{"compound": "elementary step NH3* → NH2* + H* on (CH3)3CN-covered Mo(321) with 3.0 preadsorbed (CH3)3CN per nm²", "system": "slab area 1.67 × 10⁻¹⁴ cm² per cell", "method": "optB88-vdW//rev-vdW-DF2", "remark": "the same calculation in rev-vdW-DF2 missed its lab check on clean surfaces' barriers; the layer has a lower arrangement that the search missed; counts from the reactant's rearranged layer; the top may be too high, as its layer is in a higher form than the reactant's; the search may have missed a lower arrangement of the layer; the clean surface's cell may differ in width", "coverage-induced shift of the transition-state energy from its clean-surface value, both relative to the gas phase [eV]": 0.29}
{"compound": "dissociation of adsorbed CH3OH into adsorbed CH3 and OH on Ru(0001) with 1.9 cyclopentadienyl (Cp) per nm² already adsorbed", "system": "slab area 1.59 × 10⁻¹⁴ cm² per cell", "method": "rev-vdW-DF2", "remark": "this method missed its lab check on clean surfaces' barriers; the clean surface's cell may differ in width", "coverage-induced shift of the transition-state energy from its clean-surface value, both relative to the gas phase [eV]": 0.10}
{"compound": "reaction RhCl(CO)2* + Al* → Rh(CO)2* + AlCl* on Rh(211) precovered with 5.6 Al per nm²", "system": "slab area 1.07 × 10⁻¹⁴ cm² per cell", "method": "optB88-vdW//rev-vdW-DF2", "remark": "the same calculation in rev-vdW-DF2 missed its lab check on clean surfaces' barriers", "coverage-induced shift of the transition-state energy from its clean-surface value, both relative to the gas phase [eV]": 0.81}
{"compound": "CO2* → CO* + O* step on an Ir(211) surface pre-dosed with 9.1 CO per nm²", "system": "slab area 1.09 × 10⁻¹⁴ cm² per cell", "method": "RPBE//rev-vdW-DF2", "remark": "it binds differently on the clean surface", "coverage-induced shift of the transition-state energy from its clean-surface value, both relative to the gas phase [eV]": 1.71}